Calculated properties

Formula & Space group & Theory & Net moment [μB per atom] \\
\hline
CrVBO₅ & #15 & DFT-r2SCAN & 0.25 \\
rhombohedral SnCoBi$_{2}$O$_{6}$ & R$\bar{3}$m, #166 & r²SCAN+U+rVV10 & 0.00 \\